One impact of a neutral 25 eV Kr atom on 1L-WSe<sub>2</sub> (impacting along the normal, in-plane distances 0.51 Å from the uppermost Se and 1.48 Å from W 1.7 Å below the top, at 0 K, when the force on the projectile peaks) was studied in PBEsol on r2SCAN geometries (remark: not checked against measurements; one trajectory, not a mean), where its potential energy relative to the slab at rest and the projectile at infinity equals 12.11 eV.
Within r2SCAN meta-GGA, one impact of a neutral 25 eV Ar atom on (-111)-oriented hydroxylated monoclinic HfO<sub>2</sub> with 2.3 terminal OH per nm² and 2.3 bridging OH per nm² (impinging normally, impact parameters 0.89 Å (O, 1.8 Å below the top) and 1.97 Å (O, 1.3 Å below the top), slab 0 K, at the peak-force instant for the projectile) (remark: not checked against measurements; one trajectory, not a mean) is found to have a potential energy relative to the slab at rest and the projectile at infinity of 13.21 eV.
One impact of a neutral 50 eV Ar atom on restructured form of amorphous SiO<sub>2</sub> with F (0 K slab, normal-incidence trajectory whose line lies 0.56 Å from F 1.4 Å under the top and 0.92 Å from Si 2.3 Å under the top, taken at the projectile's force maximum) was studied in r2SCAN meta-GGA (remark: not checked against measurements; one trajectory, not a mean; a learned potential made the glass), where its potential energy relative to the slab at rest and the projectile at infinity equals 15.85 eV.
Within r2SCAN+rVV10 on r2SCAN geometries, one impact of a neutral 25 eV Ar atom on Si(100)-(2×1), with one H on each dimer atom, after adding 5.1 HF per nm² (incident along the normal, aimed at a point 0.1 Å from the highest Si atom, on a line that passes 1.17 Å from H 1.0 Å above the top and 1.29 Å from H 0.5 Å above the top, slab at 0 K, at the moment of the greatest force on the projectile) (remark: not checked against measurements; one trajectory, not a mean) is found to have a potential energy relative to the slab at rest and the projectile at infinity of 11.77 eV.
Within RPBE on r2SCAN geometries, one impact of a neutral 35 eV Ar atom on substrate-free single-layer h-BN (incident along the normal, aimed at a point 0.1 Å from the middle of the widest gap between the top atoms, on a line that passes 1.35 Å from N at the top and 1.38 Å from B at the top, slab at 0 K, at the moment of the greatest force on the projectile) (remark: not checked against measurements; one trajectory, not a mean) is found to have a potential energy relative to the slab at rest and the projectile at infinity of 16.50 eV.
One impact of a neutral 25 eV Ar atom on hydroxylated α-Al2O3(0001), with 15.3 bridging OH per nm² (incident along the normal, on a line that passes 1.44 Å from H 0.8 Å above the top and 0.95 Å from O at the top, slab at 0 K, at the moment of the greatest force on the projectile) was studied in PBEsol on r2SCAN geometries (remark: not checked against measurements; one trajectory, not a mean), where its potential energy relative to the slab at rest and the projectile at infinity equals 6.88 eV.
Within PBEsol on r2SCAN geometries, one impact of a neutral 15 eV Ar atom on β-Si<sub>3</sub>N<sub>4</sub>(0001) (clean, reconstructed surface) (normal incidence, aimed at a point 0.1 Å from the middle of the widest gap between the top atoms, trajectory passing 0.24 Å from N 1.7 Å below the top and 1.54 Å from Si 1.9 Å below the top, slab at 0 K, at peak force on the projectile) (remark: not checked against measurements; one trajectory, not a mean) is found to have a potential energy relative to the slab at rest and the projectile at infinity of 5.79 eV.
Within r2SCAN+rVV10 on r2SCAN geometries, one impact of a neutral 15 eV Ar atom on self-standing graphene sheet (0 K slab, normal-incidence trajectory whose line lies 1.10 Å and 1.11 Å from two C atoms at the top, taken at the projectile's force maximum) (remark: not checked against measurements; one trajectory, not a mean) is found to have a potential energy relative to the slab at rest and the projectile at infinity of 9.13 eV.
One impact of a neutral 50 eV Ar atom on bare TiN(100) (incident along the normal, aimed at a point 0.1 Å from the middle of the widest gap between the top atoms, on a line that passes 1.40 Å from N at the top and 1.58 Å from N at the top, slab at 0 K, at the moment of the greatest force on the projectile) was studied in r2SCAN meta-GGA (remark: not checked against measurements; one trajectory, not a mean), where its potential energy relative to the slab at rest and the projectile at infinity equals 20.83 eV.
One impact of a neutral 50 eV Ar atom on uncovered Ru(0001) substrate (impacting along the normal, in-plane distances 0.77 Å from the uppermost Ru and 1.30 Å from an Ru 2.0 Å below the top, at 0 K, when the force on the projectile peaks) was studied in RPBE on r2SCAN geometries (remark: not checked against measurements; one trajectory, not a mean), where its potential energy relative to the slab at rest and the projectile at infinity equals 28.82 eV.
Within r2SCAN meta-GGA, one impact of a neutral 15 eV Ar atom on bare non-crystalline InGaZnO<sub>4</sub> (normal incidence, aimed at a point 0.1 Å from the middle of the widest gap between the top atoms, trajectory passing 1.13 Å from O 1.8 Å below the top and 1.83 Å from Zn 2.4 Å below the top, slab at 0 K, at peak force on the projectile) (remark: not checked against measurements; one trajectory, not a mean; a learned potential made the glass) is found to have a potential energy relative to the slab at rest and the projectile at infinity of 3.61 eV.
Within r2SCAN+rVV10 on r2SCAN geometries, one impact of a neutral 5 eV Cl atom on bare Mo(110) (incident along the normal, on a line that passes 0.87 Å from Mo at the top and 0.84 Å from Mo 2.1 Å below the top, slab at 0 K, at the moment of the greatest force on the projectile) (remark: not checked against measurements; one trajectory, not a mean) is found to have a potential energy relative to the slab at rest and the projectile at infinity of 1.30 eV.
Within PBEsol on r2SCAN geometries, one impact of a neutral 5 eV H atom on GaN(0001) with 0.75 ML Cl (three per four top-layer Ga atoms) (incident at 0° to the surface normal, trajectory 1.42 Å from Cl (height 1.8 Å above the top) and 0.16 Å from Ga (depth 0.1 Å below the top), 0 K slab, snapshot at peak projectile force) (remark: not checked against measurements; one trajectory, not a mean) is found to have a potential energy relative to the slab at rest and the projectile at infinity of 3.62 eV.
One impact of a neutral 15 eV Ar atom on (110) face of tungsten, initially clean, with 14.2 F per nm² added (at normal incidence, aiming point 0.1 Å from the highest-lying atom (F), impact line 0.08 Å from F 1.6 Å higher than the top and 1.37 Å from W at the top, slab temperature 0 K, at the maximum of the force on the projectile) was studied in RPBE on r2SCAN geometries (remark: not checked against measurements; one trajectory, not a mean), where its potential energy relative to the slab at rest and the projectile at infinity equals 6.88 eV.
One impact of a neutral 50 eV Ar atom on Si0.5Ge0.5(100)-(2×1), with one Cl on each dimer atom (incident at 75° from the normal, on a line that passes 1.85 Å from Cl 1.9 Å above the top and 1.08 Å from Cl 2.0 Å above the top, slab at 0 K, at the moment of the greatest force on the projectile) was studied in PBEsol on r2SCAN geometries (remark: not checked against measurements; one trajectory, not a mean), where its potential energy relative to the slab at rest and the projectile at infinity equals 6.34 eV.